Computed values

- alpha-GeSe [Pnma]: rev-vdW-DF2 Hill-averaged shear modulus G_H 18.52 GPa, modulus of elasticity (Hill average) 45.39 GPa, Poisson's ratio from the Hill-averaged bulk and shear moduli 0.225
- tetragonal HfSi₄C₅ [I4̄]: SevenNet-l3i5 (machine-learned potential) Hill-averaged shear modulus G_H 91.08 GPa, modulus of elasticity (Hill average) 235.9 GPa, C11 292.6 GPa, C12 132.5 GPa, C13 153.8 GPa, C33 261.1 GPa
- WAs2 [I4/mmm]: MACE-MPA-0 (machine-learned potential) Hill-averaged shear modulus G_H 29.44 GPa, modulus of elasticity (Hill average) 82.58 GPa, C11 267.1 GPa, C12 103.8 GPa, C13 118.7 GPa, C33 135.7 GPa
- rock-salt TiC [Fm3̄m]: GFN1-xTB (tight binding) Hill-averaged shear modulus G_H 140.7 GPa, modulus of elasticity (Hill average) 360.1 GPa, C11 463.7 GPa, C12 177.5 GPa, C44 139.1 GPa, Poisson's ratio from the Hill-averaged bulk and shear moduli 0.280 [observed: shear modulus 186 GPa (single crystal, 298 K, carbon-deficient, C/Ti 0.91), Young's modulus 450 GPa (refractory fibre), C11 500 GPa (cubic, single crystal, 298 K), C12 110 GPa (single crystal), C44 175 GPa (NaCl structure), Poisson's ratio 0.19 (face centered cubic)]